{"compound": "BaMn2P2", "space_group": "I4/mmm", "method": "r2SCAN meta-GGA", "compression modulus [GPa]": 55}